[HISS] (010)-oriented Al₂InB₂As₅ surface [#8], 7.5 Å thick: theoretical band gap = 1.80 eV
[r²SCAN] Sc2FeCo3, (10-10) film, about 8 Å thick (on the ordered crystal's own axes), with Zr for the outermost Sc (remark: doubtful): work function = 3.48 eV
[MACE-MPA-0 (machine-learned potential)] NbZnF₆ [#149], Hᵢ (q = 0), 24-atom supercell, referenced to the pure elements: defect formation energy = 0.81 eV
[r2SCAN+SOC] (11-20)-oriented Mo₆Ta surface [#148], 17.6 Å thick: density of states within about 0.2 eV of the Fermi level = 0.674 states/eV per atom
[HSE] Ni₃Fe₄ [#2] (remark: doubtful: the cells may be in different spin or electronic states, so their differences needn't come from the stated change): density of states within about 0.4 eV of the Fermi level = 0.324 states/eV per atom, spin polarisation near the Fermi level = -36.17 %, largest spin moment on one atom = 3.286 μB
[r2SCAN+D3(BJ)] LaZnSi [I41md], neutral Si vacancy, 30-atom cell: density of states within about 0.4 eV of the Fermi level = 0.598 states/eV per atom
[r²SCAN] Ga₃RhSr [#107], V_Rh (q = 0), simulation box of 25 atoms: density of states within about 0.4 eV of the Fermi level = 0.483 states/eV per atom
[r²SCAN] MoSi2-type AlAu₂, Li_Al, substitution level 1/9: density of states within about 0.4 eV of the Fermi level = 0.228 states/eV per atom